When O vacancy close to the Si(001)/HfSiO4 interface (2.7 Å into the amorphous HfSiO4 from interface 1, the upper (001) face of Si against HfSiO4, total charge +1, reaction: H in the O vacancy → the vacancy + H on a nearby anion) is calculated with HISS + transition-state theory with a kT/h prefactor (remark: one path at one site in one model; not checked against measurements), the log10(k_f/s⁻¹) with zero-point energy correction at 125 °C is -11.8 and the log10(k_f/s⁻¹) with zero-point energy correction at 400 °C is -1.4. We ran r²SCAN+rVV10 + transition-state theory with a kT/h prefactor on a dangling bond of O3≡Si• type near the Si(001)/SiO2 interface (3.1 Å into the amorphous SiO2 from interface 1, total charge 0, reaction: Si• + HCl → Si-Cl + H) (remark: one path at one site in one model; not checked against measurements) and found that its log10(k_f/s⁻¹) with zero-point energy correction at 125 °C is 8.4, its log10(k_f/s⁻¹) with zero-point energy correction at 400 °C is 10.5, its log10 k_r (s⁻¹, ZPE-corrected, T = 125 °C) is 2.5 and its log10 k_r (s⁻¹, ZPE-corrected, T = 400 °C) is 7.0. When an O vacancy near the interface of amorphous HfO2 on amorphous SiO2 (2.0 Å into the amorphous HfO2 from interface 2, total charge +1, reaction: H in the O vacancy → the vacancy + H on a nearby anion) is calculated with r²SCAN + transition-state theory with a kT/h prefactor (remark: one path at one site in one model; not checked against measurements), the log10(k_f/s⁻¹) with zero-point energy correction at 125 °C is -27.9, the log10(k_f/s⁻¹) with zero-point energy correction at 400 °C is -11.0, the log10 k_r (s⁻¹, ZPE-corrected, T = 125 °C) is 5.3 and the log10 k_r (s⁻¹, ZPE-corrected, T = 400 °C) is 8.7. When a regular O atom near the interface of amorphous SiO2 on β-Ga2O3(-201) (5.7 Å into the amorphous SiO2 from interface 1, total charge +1, reaction: O-H → H on another O, sought towards the channel's middle) is calculated with HSE06 + transition-state theory with a kT/h prefactor (remark: one path at one site in one model; not checked against measurements), the log10(k_f/s⁻¹) with zero-point energy correction at 125 °C is -0.1, the log10(k_f/s⁻¹) with zero-point energy correction at 400 °C is 5.4, the log10 k_r (s⁻¹, ZPE-corrected, T = 125 °C) is 2.5 and the log10 k_r (s⁻¹, ZPE-corrected, T = 400 °C) is 7.0. We ran HSE06+D3(BJ) + transition-state theory with a kT/h prefactor on a three-Hf-backed O dangling-bond trap near the amorphous HfO2/single-layer MoS2 interface (1.8 Å into the amorphous HfO2 from interface 1, total charge 0, reaction: O-H → bare O + H on a nearby anion) (remark: one path at one site in one model; not checked against measurements) and found that its log10(k_f/s⁻¹) with zero-point energy correction at 125 °C is 6.1, its log10(k_f/s⁻¹) with zero-point energy correction at 400 °C is 9.1, its log10 k_r (s⁻¹, ZPE-corrected, T = 125 °C) is 0.7 and its log10 k_r (s⁻¹, ZPE-corrected, T = 400 °C) is 5.9. When an O dangling bond (backed by two Hf) near the interface of amorphous HfO2 on monolayer WS2 (1.2 Å into the amorphous HfO2 from interface 1, total charge 0, reaction: O-H + H′2 → O-H′ + HH′) is calculated with HISS + transition-state theory with a kT/h prefactor (remark: one path at one site in one model; not checked against measurements), the log10(k_f/s⁻¹) with zero-point energy correction at 125 °C is -3.7, the log10(k_f/s⁻¹) with zero-point energy correction at 400 °C is 3.3, the log10 k_r (s⁻¹, ZPE-corrected, T = 125 °C) is -3.7 and the log10 k_r (s⁻¹, ZPE-corrected, T = 400 °C) is 3.3. When a Si₂Ge≡Si• centre near the interface of SiO2 on Si0.5Ge0.5(001) pseudomorphically strained to Si (0.8 Å into the Si0.5Ge0.5 from interface 2, total charge 0, reaction: Si• + HCl → Si-Cl + H) is calculated with RPBE + transition-state theory with a kT/h prefactor (remark: one path at one site in one model; a route with other bond changes is lower; the released atom ends up bonded, not free; more than one step, with one saddle converged; not checked against measurements), the log10(k_f/s⁻¹) with zero-point energy correction at 125 °C is 10.8, the log10(k_f/s⁻¹) with zero-point energy correction at 400 °C is 11.9, the log10 k_r (s⁻¹, ZPE-corrected, T = 125 °C) is -1.3 and the log10 k_r (s⁻¹, ZPE-corrected, T = 400 °C) is 4.7. When an O vacancy near the interface of SiO2 on polar 4H-SiC surfaces (3.1 Å into the amorphous SiO2 from interface 1, the Si face, (0001), of 4H-SiC against SiO2, total charge 0, reaction: Si-Si + a free H atom → Si• + H-Si, or a bridge of H) is calculated with r²SCAN+rVV10 + transition-state theory with a kT/h prefactor (remark: one path at one site in one model; the reactants have a lower arrangement; not checked against measurements), the log10(k_f/s⁻¹) with zero-point energy correction at 125 °C is 3.2 and the log10(k_f/s⁻¹) with zero-point energy correction at 400 °C is 7.4.